Relaxed structures from a DFT study of these cases:
- solid Ca(C13H22N)2 (C13H22N has SMILES Cc1c(C)c(CCN(C)C)[c-](C)c1C); molecular crystal, hypothetical packing copied from the Ba analogue
- gaseous Ca(C13H22N)2 (C13H22N has SMILES Cc1c(C)c(CCN(C)C)[c-](C)c1C); hypothetical packing copied from the Ba analogue

They can include metastable forms, forms that only their symmetry keeps from distorting, and reference structures, such as a clean host or a free molecule. Many lattices were held, and may come from another functional.

The crystal (Ca(C13H22N)2), relaxed in rev-vdW-DF2 with the lattice free:
{"group": "R-3c", "cell": {"a": 17.119, "c": 43.246}, "sites": [["C", "36f", 0.0019, 0.1466, 0.5323], ["C", "36f", 0.0043, 0.3911, 0.3311], ["C", "36f", 0.0192, 0.3046, 0.9759], ["C", "36f", 0.0224, 0.2723, 0.1999], ["C", "36f", 0.0291, 0.236, 0.6519], ["C", "36f", 0.0354, 0.1447, 0.6117], ["C", "36f", 0.0367, 0.489, 0.6088], ["C", "36f", 0.0413, 0.244, 0.9609], ["C", "36f", 0.0463, 0.5005, 0.789], ["C", "36f", 0.056, 0.4787, 0.8872], ["C", "36f", 0.0568, 0.2446, 0.3127], ["C", "36f", 0.0681, 0.4924, 0.0915], ["C", "36f", 0.1004, 0.2008, 0.2319], ["Ca", "18e", 0, 0.351, 0.25], ["H", "36f", 0.0052, 0.1376, 0.5072], ["H", "36f", 0.0164, 0.3666, 0.3534], ["H", "36f", 0.0257, 0.4996, 0.7063], ["H", "36f", 0.0303, 0.4208, 0.0988], ["H", "36f", 0.0338, 0.459, 0.1628], ["H", "36f", 0.0369, 0.1155, 0.9576], ["H", "36f", 0.0386, 0.1455, 0.8895], ["H", "36f", 0.0429, 0.1743, 0.3134], ["H", "36f", 0.0431, 0.1933, 0.4291], ["H", "36f", 0.0435, 0.2095, 0.7244], ["H", "36f", 0.0448, 0.2387, 0.8502], ["H", "36f", 0.0475, 0.1353, 0.2229], ["H", "36f", 0.0501, 0.5032, 0.9658], ["H", "36f", 0.0521, 0.2014, 0.6682], ["H", "36f", 0.0534, 0.111, 0.1287], ["H", "36f", 0.0535, 0.4733, 0.7668], ["H", "36f", 0.059, 0.492, 0.0661], ["H", "36f", 0.0623, 0.4684, 0.0032], ["H", "36f", 0.0625, 0.1425, 0.5889], ["H", "36f", 0.0698, 0.2599, 0.141], ["H", "36f", 0.0719, 0.1755, 0.5408], ["H", "36f", 0.0958, 0.1949, 0.7573], ["N", "36f", 0.0668, 0.2386, 0.6207]]}

A free molecule (26 C, 1 Ca, 44 H and 2 N atoms), relaxed in rev-vdW-DF2:
73
pbc="F F F"
H 0.751 4.55 1.155
H -0.746 3.615 1.279
H -0.196 4.193 -0.303
H 0.217 2.059 3.279
H 1.623 3.124 3.2
H 1.835 1.425 3.651
H -3.246 2.766 -2.1
H -1.484 2.924 -2.123
H -2.392 3.396 -0.676
H -2.922 0.684 -3.691
H -2.032 -0.846 -3.725
H -1.157 0.698 -3.634
H 2.281 2.632 -2.696
H 0.987 3.673 -2.078
H 0.595 2.087 -2.755
H 4.442 0.307 1.549
H 3.371 -1.098 1.543
H 3.258 0.093 2.844
H -3.607 1.255 2.194
H -3.157 2.69 1.256
H -1.944 1.866 2.244
H -3.595 -2.793 -1.228
H -2.424 -2.538 -2.528
H -1.898 -3.221 -0.985
H 3.969 -0.427 -0.899
H 3.854 0.902 -2.045
H -2.968 -2.511 1.279
H -3.765 -1.164 2.079
H 1.319 -2.788 -3.447
H 0.099 -1.478 -3.329
H -0.041 -2.918 -2.286
H 2.96 -3.062 -1.61
H 1.513 -3.322 -0.593
H 2.73 -2.105 -0.112
H 1.612 -1.688 2.88
H 0.363 -2.142 4.084
H 0.553 -0.432 3.576
H -0.634 -3.758 2.49
H 0.752 -3.318 1.45
H -0.911 -3.229 0.8
H 1.788 0.062 -3.013
H 3.054 -1.192 -3.077
H -1.692 -0.343 3.049
H -1.948 -2.05 3.496
C 0.146 3.771 0.652
C 1.281 2.096 2.978
C -2.336 2.649 -1.48
C -2.048 0.155 -3.268
C 1.332 2.629 -2.131
C 3.407 -0.014 1.76
C -2.807 1.695 1.573
C -2.562 -2.463 -1.44
C 3.244 0.22 -1.421
C -2.821 -1.461 1.581
C 0.665 -2.219 -2.751
C 2.208 -2.557 -0.965
C 0.593 -1.472 3.228
C -0.29 -3.067 1.691
C 2.398 -0.611 -2.388
C -1.723 -1.367 2.644
C 0.952 2.521 0.457
C 1.495 1.755 1.531
C -2.239 1.251 -0.944
C -2.125 0.094 -1.769
C 1.525 2.048 -0.758
C 2.418 0.813 0.985
C -2.504 0.822 0.387
C -2.334 -1.058 -0.953
C 2.423 0.99 -0.43
C -2.555 -0.603 0.38
N 1.459 -1.54 -1.716
N -0.365 -1.666 2.129
Ca -0.003 0.009 -0.001

A free molecule (26 C, 1 Ca, 44 H and 2 N atoms), relaxed in rev-vdW-DF2:
73
pbc="F F F"
H -1.941 -1.19 -4.175
H -1.653 -2.215 -2.763
H -0.301 -1.766 -3.816
H -3.536 -0.936 -1.287
H -3.861 -0.05 -2.779
H -4.083 0.754 -1.217
H 2.205 -3.809 -1.787
H 1.882 -2.255 -2.568
H 0.571 -3.43 -2.366
H 4.013 -2.535 -0.331
H 4.113 -1.118 0.725
H 3.635 -0.936 -0.978
H 1.835 1.354 -3.772
H 1.302 -0.298 -4.128
H 2.269 0.025 -2.683
H -2.257 3.82 -1.509
H -1.955 3.292 0.15
H -3.354 2.67 -0.733
H -1.064 -4.065 -1.046
H -2.113 -2.737 -0.535
H -1.682 -4.017 0.613
H 1.745 -0.467 3.466
H 2.35 -2.125 3.532
H 3.257 -0.89 2.65
H 0.262 3.899 -1.246
H 1.216 3.372 -2.626
H -0.325 -1.868 3.619
H -1.148 -3.227 2.866
H 2.595 1.376 2.266
H 3.51 2.652 1.401
H 3.385 1 0.711
H 1.512 4.108 1.38
H 0.764 2.815 2.362
H -0.06 3.402 0.889
H -3.736 0.683 2.652
H -3.558 0.21 0.931
H -2.89 1.764 1.498
H -1.73 0.619 4.121
H -1.077 1.818 2.966
H -0.13 0.354 3.358
H 2.6 1.9 -1.269
H 2.65 3.564 -0.631
H -2.619 -1.794 1.571
H -2.735 -1.382 3.302
C -1.225 -1.391 -3.355
C -3.433 0.056 -1.765
C 1.455 -3 -1.877
C 3.522 -1.576 -0.083
C 1.451 0.426 -3.312
C -2.293 2.94 -0.843
C -1.283 -3.392 -0.204
C 2.241 -1.251 2.865
C 0.797 3.028 -1.66
C -0.803 -2.191 2.679
C 2.843 1.772 1.273
C 0.916 3.171 1.334
C -3.061 0.715 1.769
C -1.142 0.744 3.187
C 1.993 2.674 -0.772
C -2.06 -1.358 2.415
C -0.986 -0.149 -2.547
C -2.01 0.533 -1.826
C 1.13 -2.429 -0.528
C 2.088 -1.788 0.311
C 0.169 0.683 -2.571
C -1.496 1.798 -1.411
C -0.051 -2.651 0.236
C 1.508 -1.624 1.605
C -0.146 1.88 -1.864
C 0.183 -2.147 1.55
N 1.613 2.137 0.556
N -1.78 0.053 2.057
Ca -0.006 -0.006 -0.006
